First-principles data

With DD-r2SCAN, we obtain for As on N's site next to a vacancy of N in wurtzite GaN (P63mc) (in its lowest form at each charge) (remark: not checked against measurements) a relaxation volume (charge -1, Fermi level at the valence band top) of 15.1 Å³, a relaxation volume (charge -1, Fermi level at the conduction band bottom) of 9.1 Å³, a slope of the formation energy with tensile biaxial strain in the (001) plane (charge -1, Fermi level at the valence band top) of -206 meV/%, a slope of the formation energy with tensile strain under uniaxial stress along [100] (charge -1, Fermi level at the valence band top, minimum over orientations) of -123 meV/% and a slope of the formation energy with tensile strain under uniaxial stress along [100] (charge -1, Fermi level at the valence band top, maximum over orientations) of 37 meV/%.
Calculations on the H-As pair (H_i–As_B) in zinc-blende boron arsenide (lowest formation energy configuration for each q) with HSE06 hybrid DFT (remark: not checked against measurements) yield a relaxation volume (charge 0) of 19.8 Å³, a slope of the formation energy with tensile biaxial strain in the (001) plane (charge 0) of -275 meV/%, a slope of the formation energy with tensile strain under uniaxial stress along [110] (charge 0, minimum over orientations) of -150 meV/% and a slope of the formation energy with tensile strain under uniaxial stress along [110] (charge 0, maximum over orientations) of -120 meV/%.